First-principles data

Q: What does DFT-r2SCAN give for GaCs4Br5 in #79?
A: The volume is 45.5 Å³ per atom.